{"compound": "amorphous HfO2 surface at a coverage of 6.7 OH per nm²", "system": "Hf atom (in Cl2HHfO; bonded to O and 2 Cl, and to 2 O of the surface) of the adsorbed product of the step O-HfCl3* + H2O → O-HfCl2(OH)* + HCl (earlier: HfCl4 binds at O-H and loses Cl as HCl), coverage 0.84 per nm²", "method": "r2SCAN ΔSCF on r2SCAN+rVV10 geometries", "remark": "not checked against measurements; one small patch, and a learned potential made the glass; the product may have lower forms; less sure for a transition metal in a compound", "Hf 4f7/2 XPS peak shift in binding energy, referenced to Hf with 4 bonded Cl neighbours in HfCl4 vapour [eV]": -3.00, "Hf 4f7/2 initial-state shift vs. Hf bound to 4 Cl in HfCl4(g) [eV]": -2.16, "screening contribution to the Hf 4f7/2 binding energy shift with respect to Hf bound to 4 Cl atoms in gaseous HfCl4 [eV]": -0.84}